First-principles data

Within LDA (VWN), CoPtAl2 (P21) is found to have a density of states within about 0.4 eV of the Fermi level of 0.713 states/eV per atom and a largest spin moment on one atom of 0.000 μB.